Task: estimate the r2SCAN with spin–orbit coupling result for orthorhombic SrBr₂·H₂O (Pnma).
Answer: valence-band spin splitting 0.00 meV, valence-band spin-splitting strength α_v 0.00 eV Å, conduction band spin-splitting energy 0.00 meV and conduction-band spin-splitting constant α 0.00 eV Å